According to PBEsol, TaMoCN in R3m has a density of states within about 0.2 eV of the Fermi level of 0.358 states/eV per atom, a mean Fermi velocity of 5.664 10⁵ m/s, a shear modulus (Hill average) of 65.54 GPa, a Young's modulus (Hill average) of 183.5 GPa, an elastic constant C11 of 522.1 GPa and an elastic constant C12 of 258.4 GPa.